ZnO (wurtzite), In content 12.5% of cation sites, compensating cation vacancies 6.25% of cation sites, zero external stress, single Zn39In6O48 SQS cell, lowest-lying free (unconstrained) switching path found, 48-f.u. cell
functional: r2SCAN+rVV10
remark: not checked against measurements
switching barrier Eb: 43.2 meV per formula unit

AlN (amorphous), reaction Al-N + CH3OH → Al-OCH3 + H-N of one molecule with one Al-N bond, at one 1.83 Å bond picked for a low product, with the attacked Al bonded to 4 N, and the leaving N to 3 Al at angles of 116° and 136° to the bond, before the molecule comes
functional: r2SCAN+rVV10
remark: a learned potential made the glass
net atomic charge on the attacked Al (Bader): 2.42 e
Bader charge q(N) of the leaving atom: -2.33 e

gas-phase dissociative electron attachment e⁻ + Zr(SiH3)(NMe2)3 → Zr(SiH3)(NMe2)2⁻ + NMe2
functional: PBE0-D3(BJ)//ωB97X-D3(BJ)
remark: not checked against measurements
thermodynamic threshold (T = 0 K): 3.27 eV

amorphous In-Ga oxide (In:Ga = 2:1), Ga atom (bonded to 5 O; 3.91 Å from the defect) at an O vacancy (charge +2; the missing O was bonded to 3 In and 1 Ga; nearest metals Ga at 1.8 Å, In at 2.1 Å, In at 2.1 Å, In at 2.6 Å and Ga at 3.8 Å)
functional: r²SCAN
remark: such values missed their lab check; a learned potential made the glass; includes a lasting rearrangement of the glass
⁷¹Ga quadrupolar coupling constant C_Q: 7.7 MHz
quadrupolar asymmetry: 0.64

bare GaAs(110), surface As atom (bonded to 3 Ga, and to Ta of the adsorbate; 0.1 Å below the adsorbate-free surface's top heavy atom) beside intact adsorbed Ta(NMe2)5, coverage 0.74 per nm²
functional: PBEsol ΔSCF on r2SCAN+rVV10 geometries
remark: its lab check passed, but had no case like this; its calibration, in a metal, may not carry over
As 3d5/2 binding energy (referenced to the vacuum level of the adsorbate-free surface, calibrated to one measured line): 45.48 eV

hydroxylated wurtzite ZnO(0001) (5.6 nm⁻² bridging OH), etch step *Zn + *OH + HF(g) + HF(g) → *Zn-F + HF(g) + H2O(g) (HF turning OH into H2O, with a second HF as the proton's relay), lateral cell size: 1.08 nm²
functional: r2SCAN+rVV10
remark: the polar slab has an unscreened field; the saddle covers only a later part of the step
calculated energy gap Eg of the thin slab with its surface states at the transition state: 1.58 eV

an O vacancy with added S near the interface of amorphous ZrO2 on amorphous Al2O3, 0.1 Å into the amorphous Al2O3 from interface 1
functional: HISS
remark: one site in one model; the same calculation in HSE06 missed its lab check
+2/0 CTL referenced to the VBM of amorphous ZrO2: 2.69 eV

Al3Ti (I4/mmm), added Ti atom, having taken the site of one Al, which it pushed off, D022 structure
functional: PBEsol + dilute-defect thermodynamics
remark: not checked against measurements; a host atom left its site as it relaxed; may not be converged with the cell's size
effective energy of formation of the defect at low temperature, stoichiometric crystal: 4.15 eV

a-In–Ga–Zn–O with cation ratio In:Ga:Zn = 1:3:6, O atom (bonded to 1 In and 3 Zn at 1.95 to 2.09 Å), defect-free, melt-quenched sample 6
functional: r²SCAN
remark: such values missed their lab check; a learned potential made the glass
electric quadrupole coupling constant C_Q of the O-17 nucleus: -2.87 MHz
quadrupolar asymmetry: 0.45

Mg/Zr co-doped rocksalt Al0.75Sc0.25N with 2.08% Mg and 2.08% Zr on the cation sites, relaxed lattice parameters and positions (zero stress), one Al34Sc12ZrMgN48 SQS, no configurational averaging
functional: LDA
remark: the same calculation in r2SCAN+rVV10 missed its lab check
energy relative to the wurtzite phase: 46.7 meV per formula unit

CH3CH2I* → CH3CHI* + H* on Rh(111) at a MeCp precoverage of 1.9 nm⁻², periodic surface cell of 1.57 square nanometres
functional: harmonic transition-state theory on rev-vdW-DF2
remark: this method missed its lab check on clean surfaces' barriers; only an estimate, as no saddle converged; further bonds break past the saddle
lg(k_fwd/s⁻¹) at 200 °C: 7.2
lg(k_fwd/s⁻¹) at 300 °C: 8.1
lg(k_fwd/s⁻¹) at 400 °C: 8.7

theta-Al2O3, (N(O)–N(O)) defect complex, charge -1, spin 1/2, on the O site with 3 Al at a mean 1.79 Å and the O site with 3 Al at a mean 1.79 Å, about C2h symmetry, nucleus: Al with 3 O at 1.77 to 1.80 Å and 1 N at 1.78 Å, 1.78 Å from the atom with the most spin, mean of 4 alike
functional: HSE
remark: this charge is never the stable one; the isotropic part lacks core polarization
isotropic hyperfine parameter a for ²⁷Al: -22.0 MHz
²⁷Al anisotropic hyperfine constant b (A∥ = a + 2b): -0.93 MHz

diamond cubic Si (Fd-3m), Zn on Si's site next to interstitial Co, net spin 1 μB at charge 0 and 2 μB at charge -1
functional: HSE
remark: the spin is unsure; such energies were too low in their lab check
vertical optical emission energy, conduction band to defect, charge 0 before capture: 0.63 eV
vertical photoionization energy for electron emission from charge state -1: 0.87 eV
vertical PL energy, valence band hole captured by the defect at q = -1: 0.27 eV
vertical photoionization energy for hole emission from charge state 0: 0.51 eV

surface reaction CH3CH2I_ads → CH3CHI_ads + H_ads on Ru(0001) with 5.9 × 10¹⁴ cm⁻² of preadsorbed Cl, periodic surface cell of 1.02 square nanometres
functional: optB88-vdW//rev-vdW-DF2
remark: the same calculation in rev-vdW-DF2 missed its lab check on clean surfaces' barriers; the barrier may be too high, as the path starts above the reactants' lowest state
activation barrier relative to the adsorbed reactant: 1.06 eV
Ea of the reverse step, with the products adsorbed apart as the reference: 0.65 eV

hydroxylated monoclinic ZrO2(-111) (bridging OH density 4.5 nm⁻²), band of the O-H stretch of weakly hydrogen-bonded OH bonded to Zr (one mode per cell) at the reacting site after the step O-HfCl3* + H2O → O-HfCl2(OH)* + HCl (earlier: HfCl4 binds at O-H and loses Cl as HCl), slab model with a cell area of 1.3 nm²
functional: r2SCAN+rVV10
remark: such values missed their lab check in r2SCAN+rVV10; the product may have lower forms
ν̃_harm: 3756 cm⁻¹
harmonic frequency with H replaced by D: 2734 cm⁻¹

amorphous Ga2O3, O atom (bonded to 3 Ga; 3.51 Å from the defect) at an O vacancy with one H 2.1 Å away (charge -1; as H on metal; the missing O was bonded to 3 Ga; the metals nearest to the vacant site are Ga at 1.4 Å, Ga at 1.6 Å, Ga at 2.2 Å, Ga at 3.2 Å and Ga at 3.6 Å)
functional: r²SCAN
remark: such values missed their lab check; a learned potential made the glass; metals trap two of the electrons
electric quadrupole coupling constant C_Q of the O-17 nucleus: 4.81 MHz
quadrupolar asymmetry: 0.52